Calculated properties

We ran LAK on r²SCAN geometries on heavily W-doped α-Ga₂O₃ (R-3c), [W] = 6.5×10²⁰ cm⁻³ (1.56% of Ga sites) (neutral dopants on a regular lattice, r2SCAN cell of the dopant-free crystal, SOC off) (remark: not checked against measurements) and found that its doping-induced valence band edge shift (aligned at the host cores) is -0.017 eV, its unfolded spectral weight of the valence band maximum is 98 %, its W contribution to the valence band maximum is 0.1 %, its valence band edge spin splitting (minority minus majority) is 0.005 eV, its CBM shift upon doping, with host-core alignment is 0.044 eV and its unfolded spectral weight of the conduction band minimum is 98 %.
When the reaction Si2H6* → 2 SiH3* on Ni-terminated δ-Ni2Si(100) (axes b < a < c) precovered with 5.7 CO per nm² (1.05 nm² surface supercell) is calculated with harmonic transition-state theory on rev-vdW-DF2 (remark: this method missed its lab check on clean surfaces' barriers; an adsorbate has partly split; it may split as it lands; the layer rearranges into a higher form than its reference, and a lower one may exist), the lg(k_fwd/s⁻¹) at 200 °C is 9.6, the lg(k_fwd/s⁻¹) at 300 °C is 10.1 and the lg(k_fwd/s⁻¹) at 400 °C is 10.5.
When the reaction H(g) + H* → H2(g) (abstraction by a radical) at a surface Sn atom next to Ge on H-passivated Ge(001)-(2×1) (surface cell area 2.56 nm²) is calculated with rev-vdW-DF2//r²SCAN+rVV10 (remark: not checked against measurements), the E_rxn (separated products vs. separated reactants) is -2.03 eV, the reaction energy to the adsorbed product state, referenced to the separated reactants, before desorption is -2.06 eV and the desorption energy E_des (gaseous product) is 0.03 eV.
We ran PBEsol on HSE06 geometries on B on C's site next to Be on Si's site in 4H-SiC (P63mc) (4H polytype, charge -2, spin 1/2, on the hexagonal site of Si and the quasi-cubic site of C, about Cs symmetry, nucleus: C with 4 Si at 1.88 to 1.91 Å, 3.08 Å from the atom with the most spin) and found that its A_iso(¹³C) is 13.2 MHz, its dipolar ¹³C hyperfine coupling constant T (A∥ = a_iso + 2T) is 2.93 MHz and its Voronoi spin population of the atom is 0.029 electrons.
When hydroxylated α-Al2O3(1-102), with 4.1 terminal OH and 4.1 bridging OH per nm², after adsorbing 4.9 HCl per nm² (1.22 nm² cell) is calculated with r²SCAN+rVV10 (remark: from a provisional projection; the starting surface has a lower form), the ⟨ICOHP⟩ of intact Al–O back bonds, before modification, surface Al sites taking up 1 added Cl is -4.88 eV and the final-state average ICOHP of the unbroken back bonds to O of surface Al atoms having 1 added Cl neighbours is -4.46 eV.
We ran r²SCAN on r²SCAN+rVV10 geometries on a surface O atom (bonded to 3 Zr, and to Ti of the adsorbate; 0.9 Å below the adsorbate-free surface's top heavy atom) beside intact adsorbed Ti(NMe2)4 on hydroxylated monoclinic ZrO2(-111), with 4.5 bridging OH per nm² (coverage 0.75 per nm²) (remark: a bond of the surface opens) and found that its Bader effective charge of oxygen in the ground state is -1.36 e and its atoms-in-molecules (AIM) charge on O with the core vacancy present and its charge counted is -0.84 e.
We ran a collision-limit estimate on r²SCAN-D4//PBE0-D3(BJ) on the gas-phase reaction Ga(C5Me5) → Ga + C5Me5 (remark: not checked against measurements) and found that its upper-limit estimate of log10(k_∞ / s⁻¹) at T = 200 °C is -17.7, its upper-limit estimate of log10(k_∞ / s⁻¹) at T = 300 °C is -11.6 and its upper-limit estimate of log10(k_∞ / s⁻¹) at T = 400 °C is -7.4.
We ran HSE on a Ni_La center in hexagonal La₂O₃ (P-3m1, No. 164) (charge +1, spin 2, about Cs symmetry, nucleus: O with 1 Ni at 1.86 Å and 3 La at 2.52 to 2.67 Å, 1.86 Å from the atom with the most spin, mean of 2 alike) (remark: a lower, rearranged state exists) and found that its a_iso(¹⁷O) is -13.4 MHz, its A_dip(¹⁷O) (A∥ = A_iso + 2A_dip) is 3.95 MHz, its quadrupolar coupling constant χ of oxygen-17 is -3.45 MHz, its EFG asymmetry parameter η is 0.49, its Voronoi spin population of the atom is 0.274 electrons and its s-orbital spin population in the atom's PAW sphere is 0.008 electrons.
We ran r²SCAN on polar orthorhombic (Pca21) HfO2 with Gd on 6.25% of the cation sites and compensating vacancies on 1.56% of the O sites (clamped to the polar phase's (001) plane at +2% biaxial strain, in its own lowest orientation, one quasi-random Hf30Gd2O63 cell) (remark: not checked against measurements) and found that its energy relative to the polar o-phase (Pca2_1) film is -15.5 meV per formula unit.
We ran a collision-limit estimate on CCSD(T)//PBE0-D3(BJ) on the gas-phase reaction Cr(CO)5(CNMe) → Cr(CO)5 + CNMe (CNMe: methyl isocyanide) (remark: not checked against measurements; the program warned about an electronic state) and found that its upper-limit estimate of log10(k_∞ / s⁻¹) at T = 200 °C is -3.8, its upper-limit estimate of log10(k_∞ / s⁻¹) at T = 300 °C is 0.0 and its upper-limit estimate of log10(k_∞ / s⁻¹) at T = 400 °C is 2.7.
When the band of the symmetric Si-C stretch of CH3 bonded to Si (one mode per cell) at the reacting site after the step SiMe3(NMe2) → SiMe3* + NMe2* on clean β-Ga₂O₃(010) surface (1.4 nm² supercell) is calculated with GGA-PBEsol (remark: such values missed their lab check in r2SCAN+rVV10; the product may have lower forms), the band position (harmonic approximation) is 614 cm^-1.
We ran HSE on Ti on Hf's site next to Zr on Hf's site in monoclinic HfO2 (P21/c) (charge -1, spin 1/2, about C1 symmetry, nucleus: Hf with 7 O at 2.07 to 2.26 Å, 3.41 Å from the atom with the most spin) (remark: hardly checked against measurements for such a metal; the isotropic part lacks core polarization) and found that its ¹⁷⁷Hf HFC principal value A_ii (lowest in magnitude) is 4.70 MHz, its ¹⁷⁷Hf principal hyperfine coupling constant (middle by magnitude) is 5.04 MHz and its ¹⁷⁷Hf A-tensor eigenvalue of largest magnitude is 5.17 MHz.